According to r²SCAN on HSE06 geometries, the point defect Mn_La in hexagonal La₂O₃ (charge -1, spin 5/2, about C3v symmetry, nucleus: O with 1 Mn at 2.08 Å and 3 La at 2.41 to 2.48 Å, 2.08 Å from the atom with the most spin, mean of 3 alike) has an electric quadrupole interaction constant eQV_zz/h of O-17 of -1.63 MHz and a site spin magnetisation (Voronoi-cell integration) of 0.074 electrons.

According to DFT-r2SCAN, a Zn atom (bonded to 4 O; 3.71 Å from the defect) at an O vacancy (charge +2; the missing O was bonded to 4 Zn; nearest metals Zn at 1.7 Å, Zn at 2.4 Å, Zn at 2.7 Å, Zn at 2.9 Å and In at 3.1 Å) in amorphous In-Zn mixed oxide with a molar In-to-Zn ratio of 1:5 (remark: such values missed their lab check; a learned potential made the glass; includes a lasting rearrangement of the glass) has a zinc-67 quadrupolar coupling C_Q of 19.2 MHz and an asymmetry parameter η of the electric field gradient tensor of 0.51.

According to HSE06-D3(BJ)//r²SCAN+rVV10, the reaction Si-H* + Ti(NMe2)4 → Si-Ti(NMe2)3* + HNMe2 (ligand exchange on a hydrogen-ended surface) on Si(110), with one H on each top Si atom (1.25 nm² cell) (remark: its k-points omit Γ, so the gap may be too wide) has a calculated thin-slab band gap with surface states for the starting surface of 2.51 eV, a vacuum-aligned highest occupied eigenvalue of the initial slab of -5.54 eV, a slab ε_LUMO referenced to the vacuum level (before reaction) of -3.03 eV, a calculated thin-slab band gap including surface states after the reaction and removal of any gaseous product of 2.47 eV, an ε_HOMO of the product slab relative to the vacuum level after removal of any volatile product of -4.55 eV and an E_LUMO of the reacted slab vs. vacuum (any gas-phase product removed) of -2.09 eV.

According to HSE06 on r²SCAN geometries, a Zn atom (with a share of the trapped electrons; neighbours O at 1.95, 2.02 and 2.03 Å; nearest metal Ga at 2.53 Å; 1.72 Å from the defect) at an O vacancy (charge 0; the missing O was bonded to 1 Ga and 3 Zn; nearest metals Ga at 1.6 Å, Zn at 1.7 Å, Zn at 1.9 Å, Zn at 2.4 Å and Zn at 3.4 Å) in a-InGaZnO (In:Ga:Zn = 2:1:3) (remark: such values missed their lab check; a learned potential made the glass; the sign means little, as η is near 1) has a zinc-67 quadrupolar coupling C_Q of -9.5 MHz and an asymmetry parameter η of the electric field gradient tensor of 1.

According to r²SCAN+rVV10, the reaction Se-Se + H2O → Se-OH + H-Se of one molecule with one Se-Se bond in amorphous As2Se3 (at one 2.36 Å bond picked for a low transition state, with the attacked Se bonded to 1 Se and 1 As, and the leaving Se to 1 Se and 1 As at an angle of 99° to the bond) (remark: barely checked against measurements; a learned potential made the glass; probably about 0.2 eV too low, to judge by coupled cluster on molecules; a higher saddle may lie on the way) has a saddle-point energy (isolated molecule + pristine glass taken as zero) of 1.20 eV and a reaction barrier measured from the molecule's most stable state beside the bond of 1.42 eV.

According to r²SCAN with semicore states, an O atom (bonded to 3 Ga and 1 Zn at 1.89 to 2.41 Å) in amorphous Ga-Zn mixed oxide with a molar Ga-to-Zn ratio of 5:1 (pristine, quenched model 3) (remark: such values missed their lab check; a learned potential made the glass) has a ¹⁷O C_Q of 3.22 MHz.

According to r²SCAN+rVV10, polar orthorhombic (Pca21) Hf0.5Zr0.5O2 with Ag on 6.25% of the cation sites and compensating vacancies on 4.69% of the O sites (stress-free, one quasi-random Hf15Zr15Ag2O61 cell, uniform polarization reversal with oxygen crossing the cation planes, through Pbcm) (remark: not checked against measurements) has a ΔE_sw (switching barrier) of 171.6 meV per formula unit, an energy difference between the reversed and initial states at fixed dopant positions of 19.2 meV per formula unit and a spontaneous polarisation along c, taken as half the switched charge of 65.9 μC/cm².

At the PBEsol on HSE06 geometries level, C on N's site next to Si on Al's site in wurtzite AlN (P63mc) (charge +1, spin 1/2, about Cs symmetry, nucleus: Al with 3 N at 1.86 to 1.87 Å and 1 C at 2.11 Å, 2.11 Å from the atom with the most spin) shows a ²⁷Al C_Q of 11.9 MHz and a site spin magnetisation (Voronoi-cell integration) of 0.064 electrons.

According to HSE06 on r²SCAN geometries, an O atom (bonded to 2 In and 2 Zn; 2.97 Å from the defect) at an O vacancy (charge 0; the missing O was bonded to 2 In and 2 Zn; nearest metals In at 1.5 Å, Zn at 1.8 Å, Zn at 2.2 Å, Ga at 3.0 Å and In at 3.1 Å) in amorphous In-Ga-Zn oxide (In:Ga:Zn = 1:1:4) (remark: such values missed their lab check; a learned potential made the glass) has a ¹⁷O C_Q of 2.81 MHz.

According to DFT-HSE06, a C atom (bonded to 1 C at 1.52 Å and 3 Si at 1.97 to 1.98 Å; 1.6 Å from the defect's centre; 5.9 Å into the 4H-SiC from the interface at the C face (000-1) of 4H-SiC) at a Si vacancy (charge +2; 6.4 Å into the 4H-SiC from the interface at the C face (000-1) of 4H-SiC) in a stack of SiO₂ on polar 4H-SiC surfaces (remark: one small model of the interface; atoms move off their sites) has a ground-state intrinsic atomic orbital (IAO) charge on the carbon atom of -0.72 e.

According to DFT-r2SCAN, (0001) cleavage with Pt replacing Ru atoms at the fracture plane in Ru (P6₃/mmc) (Pt areal density 3.95 nm⁻², i.e. 1 per 4 in-plane primitive cells, uncharged cell, interlayer spacing 2.13 Å at the cut) has a cohesive stress at a rigid separation of 0.25 Å of 31.0 GPa, a cohesive stress at a rigid separation of 0.45 Å of 37.0 GPa, a cohesive stress at a rigid separation of 0.51 Å of 37.3 GPa, a cohesive stress at a rigid separation of 0.65 Å of 36.3 GPa, a cohesive stress at a rigid separation of 0.9 Å of 31.6 GPa and a cohesive stress at a rigid separation of 1.4 Å of 19.2 GPa.

According to r²SCAN+rVV10, the band of the bend of OH bonded to two Zn (mixed with the bend of OH bonded to Ga and Zn; the higher in wavenumber of 2 such; 2 modes per cell) at the reacting site after the step O-H* + O-AlCl2* → (O)2AlCl* + HCl (earlier: AlCl3 monomer binds at O-H and loses Cl as HCl) on a-InGaZnO₄ with 6.9 surface OH sites per nm² (slab model with a cell area of 1.2 nm²) (remark: such values missed their lab check in r2SCAN+rVV10; one small patch, and a learned potential made the glass; other bonds also changed, which the equation doesn't show; the product may have lower forms) has a harmonic wave number of the lowest-energy mode in the band of 812 cm⁻¹ and an ω_harm (highest mode of the band) of 843 cm⁻¹.